Calculated properties

According to r²SCAN, Fe substituting for V (8-fold site) in V3Ag2 in I4/mmm (1 in 15) has a density of states within about 0.4 eV of the Fermi level of 0.905 states/eV per atom. According to r²SCAN, ordered HfPtSe₁.₅Te₂.₅ in Cm has a density of states within about 0.4 eV of the Fermi level of 0.174 states/eV per atom. At the PET-OMat-S (machine-learned potential) level, In replacing Cd in cubic rubidium trifluorocadmate (sublattice concentration 1/7) shows a substitution energy of -0.33 eV. At the PET-OMAD-S (machine-learned potential) level, AlPdTiZn in F4̄3m (remark: without LO-TO splitting) shows a highest zone-center phonon of 266 cm-1.